DFT results

We ran DFT (PBEsol) on Sc4RuIr (space group I422) (at 4 GPa) and found that its elastic constant C33 is 219.1 GPa, its elastic constant C44 is 18.91 GPa, its Poisson's ratio (Hill average) is 0.373, its longitudinal speed of sound in a polycrystal is 4.914 km/s, its transverse speed of sound in a polycrystal is 2.213 km/s and its elastic Debye temperature is 279.8 K.
We ran DFT (PBEsol) on Hf6CdBi2 (space group P-62m) and found that its elastic constant C33 is 137.9 GPa, its elastic constant C44 is 60.91 GPa, its Poisson's ratio (Hill average) is 0.321, its longitudinal speed of sound in a polycrystal is 3.652 km/s, its transverse speed of sound in a polycrystal is 1.877 km/s and its elastic Debye temperature is 222.9 K.
When Sr2TeCl2 (space group R-3m) is calculated with HSE06+D3, the elastic constant C33 is 17.15 GPa, the elastic constant C44 is 4.48 GPa and the Poisson's ratio (Hill average) is 0.283.
We ran HSE06 hybrid DFT on TaWB (space group P4/mbm) and found that its elastic constant C33 is 524.6 GPa, its elastic constant C44 is 190.8 GPa, its Poisson's ratio (Hill average) is 0.233, its longitudinal speed of sound in a polycrystal is 5.920 km/s, its transverse speed of sound in a polycrystal is 3.495 km/s and its elastic Debye temperature is 492.0 K.
When CdHfO3 (space group R-3) (keeping the CaHfO3 lattice) is calculated with DFT (PBEsol), the elastic constant C33 is 173.7 GPa, the elastic constant C44 is 28.48 GPa, the Poisson's ratio (Hill average) is 0.360, the longitudinal speed of sound in a polycrystal is 4.844 km/s, the transverse speed of sound in a polycrystal is 2.267 km/s and the elastic Debye temperature is 320.9 K.
We ran DFT (PBEsol) on ordered Ba0.5Sr0.5Te (space group P4/mmm) and found that its elastic constant C33 is 82.06 GPa, its elastic constant C44 is 12.45 GPa, its Poisson's ratio (Hill average) is 0.258, its longitudinal speed of sound in a polycrystal is 3.423 km/s, its transverse speed of sound in a polycrystal is 1.954 km/s and its elastic Debye temperature is 190.3 K.
When NiAl2B2 (space group P4/mbm) is calculated with HSE06 hybrid DFT (remark: doubtful), the elastic constant C33 is 382.9 GPa.
When PbMgPF (space group P4/nmm) is calculated with rev-vdW-DF2, the elastic constant C33 is 69.60 GPa, the elastic constant C44 is 5.13 GPa, the Poisson's ratio (Hill average) is 0.375 and the hole mass (harmonic mean over directions) is 1.515 m_e.
We ran DFT (PBEsol) on K5AgO2Se (space group P4/mmm) (keeping the K5AgO2Po lattice) and found that its elastic constant C33 is 46.32 GPa, its elastic constant C44 is 7.88 GPa, its Poisson's ratio (Hill average) is 0.259, its longitudinal speed of sound in a polycrystal is 3.549 km/s, its transverse speed of sound in a polycrystal is 2.025 km/s and its elastic Debye temperature is 215.9 K.
We ran r2SCAN meta-GGA on NbNi4 (space group I4/m) and found that its elastic constant C33 is 295.1 GPa, its elastic constant C44 is 113.8 GPa, its Poisson's ratio (Hill average) is 0.346, its longitudinal speed of sound in a polycrystal is 5.968 km/s, its transverse speed of sound in a polycrystal is 2.893 km/s and its elastic Debye temperature is 425.6 K.
When Mg2Y3Tl (space group P-3m1) is calculated with WC, the elastic constant C33 is 117.7 GPa, the elastic constant C44 is 24.37 GPa, the Poisson's ratio (Hill average) is 0.276, the longitudinal speed of sound in a polycrystal is 4.043 km/s, the transverse speed of sound in a polycrystal is 2.249 km/s and the elastic Debye temperature is 250.7 K.
We ran r2SCAN meta-GGA on NbMoAl6 (space group P4/mmm) and found that its elastic constant C33 is 287.5 GPa, its elastic constant C44 is 109.9 GPa, its Poisson's ratio (Hill average) is 0.225, its longitudinal speed of sound in a polycrystal is 7.567 km/s, its transverse speed of sound in a polycrystal is 4.508 km/s and its elastic Debye temperature is 598.3 K.
When LaScCu2O4 (space group P-3m1) is calculated with HSE06 hybrid DFT, the elastic constant C33 is 274.8 GPa, the elastic constant C44 is 14.12 GPa, the Poisson's ratio (Hill average) is 0.384, the longitudinal speed of sound in a polycrystal is 5.644 km/s, the transverse speed of sound in a polycrystal is 2.446 km/s and the elastic Debye temperature is 329.5 K.
When Ca4SbS2Cl (space group I4/mmm) (keeping the Ca4AsS2Cl lattice) is calculated with DFT (PBEsol), the elastic constant C33 is 121.8 GPa, the elastic constant C44 is 23.33 GPa, the Poisson's ratio (Hill average) is 0.258, the longitudinal speed of sound in a polycrystal is 5.675 km/s, the transverse speed of sound in a polycrystal is 3.242 km/s and the elastic Debye temperature is 373.7 K.
We ran DFT (PBEsol) on Y3PdIn5 (space group P-62m) and found that its elastic constant C33 is 122.5 GPa, its elastic constant C44 is 64.75 GPa, its Poisson's ratio (Hill average) is 0.246, its longitudinal speed of sound in a polycrystal is 4.374 km/s, its transverse speed of sound in a polycrystal is 2.540 km/s and its elastic Debye temperature is 293.9 K.
When Hf5Ru3 (space group P4/mmm) is calculated with HSE06 hybrid DFT, the elastic constant C33 is 282.9 GPa, the elastic constant C44 is 85.70 GPa, the Poisson's ratio (Hill average) is 0.266, the longitudinal speed of sound in a polycrystal is 4.675 km/s, the transverse speed of sound in a polycrystal is 2.640 km/s and the elastic Debye temperature is 333.1 K.